Computed values

## Co(0001) (clean surface), C atom (in C4H10Al; bonded to 2 H, C and Al; C-C 1.53 Å, C-Al 1.98 Å) of reacted AlEt3 (split into C4H10Al (on Co) and C2H5 (on Co)), θ = 1.19 nm⁻²
PBEsol ΔSCF on r2SCAN+rVV10 geometries results
remark: its lab check passed, but had no case like this; other products may be lower; the hole is probably overscreened in this small cell
C 1s XPS peak position on a Fermi-referenced binding-energy scale calibrated with one measured line: 283.60 eV